DFT results

SevenNet-0 (machine-learned potential) run on NbZnF₆ [R3̄], Fᵢ⁰, 32-atom host supercell, chemical potentials taken from the elemental phases finished: ΔEf = -3.55 eV
SevenNet-l3i5 (machine-learned potential) run on Al₂TaTi₅C₄ [P3̄m1], V_C⁰ (next to 6 Ti), 48-atom host supercell, chemical potentials taken from the elemental phases finished: ΔEf = 1.99 eV
HSE06 hybrid DFT run on In₃AgLa₂ [P3m1], In_Ag⁰, 36-atom host supercell, chemical potentials taken from the elemental phases (remark: doubtful: it includes the strain energy of another functional's geometry) finished: ΔEf = -0.13 eV
MACE-MPA-0 (machine-learned potential) run on AuPd₂AgO₄ [P2/m], Ag_Pd⁰ (6-fold site), 24-atom host supercell, chemical potentials taken from the elemental phases finished: ΔEf = 1.24 eV
r2SCAN meta-GGA run on ZnCd₃Se₃Te [Pm], V_Se⁰ (site 1 of 3), 32-atom host supercell, chemical potentials taken from the elemental phases finished: ΔEf = 3.14 eV
r²SCAN+D3(BJ)-ATM run on In₂Ir₃Zr₂ [R3̄m], V_Ir⁰ (11-fold site), 28-atom host supercell, chemical potentials taken from the elemental phases finished: ΔEf = 2.20 eV
PET-MAD-S 1.6 (machine-learned potential) run on MoNbZr₆C₈ [C2/m], V_C⁰ (site 2 of 4), 48-atom host supercell, chemical potentials taken from the elemental phases finished: ΔEf = 0.94 eV
HSE06 hybrid DFT run on GeSiC₃ [Cm], V_C⁰ (next to 3 C), 50-atom host supercell, chemical potentials taken from the elemental phases (remark: doubtful: it includes the strain energy of another functional's geometry) finished: ΔEf = 2.33 eV
r²SCAN+rVV10 run on Al₂InNiIr₂Ti₃ [Amm2], Ni_Ir⁰, 27-atom host supercell, chemical potentials taken from the elemental phases finished: ΔEf = 1.36 eV
r²SCAN+rVV10 run on Ni₄PdTi [F4̄3m], V_Pd⁰, 24-atom host supercell, chemical potentials taken from the elemental phases finished: ΔEf = 2.62 eV
rev-vdW-DF2 run on AgPt₄Ca [F4̄3m], Ag_Pt⁰, 24-atom host supercell, chemical potentials taken from the elemental phases (remark: doubtful: it includes the strain energy of another functional's geometry) finished: ΔEf = 0.82 eV
HSE06 hybrid DFT run on NbTa₄TiC₆ [P3m1], Ta_Nb⁰, 48-atom host supercell, chemical potentials taken from the elemental phases (remark: doubtful: it includes the strain energy of another functional's geometry) finished: ΔEf = -0.16 eV
HSE06 hybrid DFT run on C15 ZrMo2 [Fd-3m], neutral Zr vacancy, 24-atom cell, Zr-rich (remark: doubtful: it includes the strain energy of another functional's geometry) finished: ΔEf = 6.50 eV
PET-OMAD-S (machine-learned potential) run on Sr3LaPt8 [Cm], neutral Pt vacancy (site 1 of 4), 36-atom cell, from the pure elements finished: ΔEf = 2.06 eV
r²SCAN+rVV10 run on NiRhBa₂ [R3m], V_Ni⁰, 28-atom host supercell, chemical potentials taken from the elemental phases (remark: doubtful: it includes the strain energy of another functional's geometry) finished: ΔEf = 0.88 eV
DFT (PBEsol) run on Al₃InAsSb₃ [Pm], V_Sb⁰ (next to 2 Al and 2 In), 32-atom host supercell, chemical potentials taken from the elemental phases (remark: doubtful) finished: ΔEf = 1.95 eV
AM05 run on SnPbSe₂ [P1̄], V_Pb⁰, 32-atom host supercell, chemical potentials taken from the elemental phases (remark: doubtful: it includes the strain energy of another functional's geometry) finished: ΔEf = 1.19 eV
SevenNet-l3i5 (machine-learned potential) run on ScAlN2 [R3m], neutral N vacancy (next to 3 Al and 1 Sc), 32-atom cell, from the pure elements finished: ΔEf = 4.92 eV
DFT-LDA run on PbSnO₃ (lead metastannate) [C2/c], V_Sn⁰ (site 1 of 2), 40-atom host supercell, chemical potentials taken from the elemental phases (remark: doubtful: it includes the strain energy of another functional's geometry) finished: ΔEf = 6.72 eV
DFT (PBEsol) run on Cd₅Mg₃S₆Se₂ [Cm], V_S⁰ (site 3 of 6), 32-atom host supercell, chemical potentials taken from the elemental phases finished: ΔEf = 2.79 eV
r2SCAN meta-GGA run on Y5Ir3 [Cc], neutral Ir-on-Y antisite (5-fold site), 32-atom cell, Y-rich finished: ΔEf = 3.77 eV
rVV10 run on PtSnZrS₆ [Cm], V_Sn⁰, 36-atom host supercell, chemical potentials taken from the elemental phases finished: ΔEf = 3.42 eV
MACE-MPA-0 (machine-learned potential) run on LaNaSe₂ [R3̄m], V_Se⁰, 52-atom host supercell, chemical potentials taken from the elemental phases finished: ΔEf = 3.97 eV
r2SCAN meta-GGA run on MoSi [P4/nmm], V_Si⁰, supercell of 32 atoms, under molybdenum-rich conditions finished: ΔEf = 2.29 eV